{"compound": "Y2Pd9In", "space_group": "P4/mmm", "method": "r2SCAN meta-GGA", "ρλ along the worst axis [×10⁻¹⁶ Ω m²]": 34.0}